formula; symmetry; case; theory; result
HfNa2GeO5; #36; missing Na atom; the study of a defect (r2SCAN+rVV10, against HSE06's band edges, with one trapped carrier's self-interaction removed); defect's formation energy in mid-gap, under the growth that favours it 0.44 eV
Li4Cu6Mg2As4S13; I-42m; Ni on Cu's site; the study of a defect (r2SCAN, against HSE06's band edges); defect's formation energy in mid-gap, under the growth that favours it 0.88 eV
Be3HgTe4; #115; interstitial H; the study of a defect (r2SCAN+rVV10, against HSE06's band edges); defect's formation energy in mid-gap, under the growth that favours it 1.71 eV
copper zinc silicon selenide; #31; interstitial H; the study of a defect (r2SCAN, against HSE06's band edges); defect's formation energy in mid-gap, under the growth that favours it 1.77 eV
SnSeS; P3m1; Cl on S's site; the study of a defect (r2SCAN+rVV10, against HSE06's band edges, with one trapped carrier's self-interaction removed); defect's formation energy in mid-gap, under the growth that favours it 0.09 eV
Al2Zn2Se5; #5; As substitutional on Se; the study of a defect (r2SCAN, against HSE06's band edges); defect's formation energy in mid-gap, under the growth that favours it 1.08 eV
delafossite CuAlO2; R-3m; N on O's site; the study of a defect (r2SCAN, against HSE06's band edges, with one trapped carrier's self-interaction removed); defect's formation energy in mid-gap, under the growth that favours it 3.23 eV
Pd2CsS3; #166; interstitial H; the study of a defect (r2SCAN+rVV10, against HSE06's band edges); defect's formation energy in mid-gap, under the growth that favours it 1.02 eV
AgAlTeSe; I212121; As on Se's site; the study of a defect (r2SCAN+rVV10, against HSE06's band edges, with one trapped carrier's self-interaction removed); defect's formation energy in mid-gap, under the growth that favours it 0.74 eV
Ti3RhLaPb3O12; #146; Al substitutional on Ti; the study of a defect (r2SCAN, against HSE06's band edges, with one trapped carrier's self-interaction removed); "defect's formation energy in mid-gap, under the growth that favours it -0.06 eV; peak energy of the acceptor's emission 2.21 eV"
triboron silicide; #74; interstitial H; the study of a defect (r2SCAN, against HSE06's band edges); defect's formation energy in mid-gap, under the growth that favours it 1.41 eV
P3O6N; #190; interstitial H; the study of a defect (r2SCAN, against HSE06's band edges, with one trapped carrier's self-interaction removed); defect's formation energy in mid-gap, under the growth that favours it 0.81 eV
quartz (silicon(IV) oxide); #154; interstitial Li; the study of a defect (r2SCAN, against HSE06's band edges, with one trapped carrier's self-interaction removed); "defect's formation energy in mid-gap, under the growth that favours it -0.40 eV; interstitial's formation energy in mid-gap, from its element -1.82 eV"
orthorhombic Cu2BaSe2; -; interstitial H; the study of a defect (r2SCAN, against HSE06's band edges); defect's formation energy in mid-gap, under the growth that favours it 1.91 eV
Be2SeS; I-42d; Li on Be's site; the study of a defect (r2SCAN, against HSE06's band edges, with one trapped carrier's self-interaction removed); defect's formation energy in mid-gap, under the growth that favours it 0.38 eV
Li2HgSnTe4; I-4; interstitial H; the study of a defect (r2SCAN, against HSE06's band edges); defect's formation energy in mid-gap, under the growth that favours it 1.56 eV
zinc tin diphosphide; #157; S substitutional on P; the study of a defect (r2SCAN+rVV10, against HSE06's band edges); defect's formation energy in mid-gap, under the growth that favours it -0.34 eV
Be2ZnTe3; #9; Cu substitutional on Be; the study of a defect (r2SCAN, against HSE06's band edges); defect's formation energy in mid-gap, under the growth that favours it -0.30 eV
langasite-type SnGa5La3O14; -; Zn substitutional on Ga; the study of a defect (r2SCAN, against HSE06's band edges, with one trapped carrier's self-interaction removed); defect's formation energy in mid-gap, under the growth that favours it 0.87 eV
alpha-lead(II) orthovanadate; #5; Tl substitutional on Pb; the study of a defect (r2SCAN, against HSE06's band edges); defect's formation energy in mid-gap, under the growth that favours it 0.56 eV
InCdSbTe; #160; interstitial H; the study of a defect (r2SCAN, against HSE06's band edges); defect's formation energy in mid-gap, under the growth that favours it 1.34 eV
Ba3SiTe5; #130; interstitial H; the study of a defect (r2SCAN, against HSE06's band edges); defect's formation energy in mid-gap, under the growth that favours it 1.19 eV
Ac3Si6N11; #113; B substitutional on Si; the study of a defect (r2SCAN, against HSE06's band edges); defect's formation energy in mid-gap, under the growth that favours it 1.54 eV
LiCuZnTe2; P3m1; interstitial H; the study of a defect (r2SCAN+rVV10, against HSE06's band edges); defect's formation energy in mid-gap, under the growth that favours it 1.52 eV
NbTeSeI2; #2; interstitial H; the study of a defect (r2SCAN+rVV10, against HSE06's band edges); "defect's formation energy in mid-gap, under the growth that favours it 1.71 eV; formation energy of interstitial H⁺ at the valence-band top 1.33 eV"
Zn4GeTe5; #82; interstitial H; the study of a defect (r2SCAN+rVV10, against HSE06's band edges, with one trapped carrier's self-interaction removed); defect's formation energy in mid-gap, under the growth that favours it 0.81 eV
Sr3Hg9TeS11; P1; Hg vacancy; the study of a defect (r2SCAN+rVV10, against HSE06's band edges, with one trapped carrier's self-interaction removed); defect's formation energy in mid-gap, under the growth that favours it 1.00 eV
Be2SiC2; P42/nmc; interstitial H; the study of a defect (r2SCAN+rVV10, against HSE06's band edges); defect's formation energy in mid-gap, under the growth that favours it 1.58 eV
Th2O2TeS; #129; interstitial H; the study of a defect (r2SCAN+rVV10, against HSE06's band edges); defect's formation energy in mid-gap, under the growth that favours it 1.43 eV
GaTeI; #62; Zn substitutional on Ga; the study of a defect (r2SCAN+rVV10, against HSE06's band edges, with one trapped carrier's self-interaction removed); "defect's formation energy in mid-gap, under the growth that favours it 0.25 eV; peak energy of the acceptor's emission 1.28 eV"
olivine-type calcium thiosilicate; -; Al substitutional on Si; the study of a defect (r2SCAN, against HSE06's band edges, with one trapped carrier's self-interaction removed); defect's formation energy in mid-gap, under the growth that favours it -0.02 eV
MgBeAl4Si2N8; Pm; interstitial Na; the study of a defect (r2SCAN, against HSE06's band edges); "defect's formation energy in mid-gap, under the growth that favours it 4.35 eV; mid-gap cost of interstitial Na from its element 4.35 eV"